{"formula": "Nb8RuIr3Co12", "sg": "R-3m, #166", "xc": "SevenNet-l3i5 (machine-learned potential)", "remark": "doubtful: the cell and its end members may not have kept one structure", "E_mix (ref. Nb2IrCo3 and Nb2RuCo3, both R-3m) [meV per atom]": -1.011}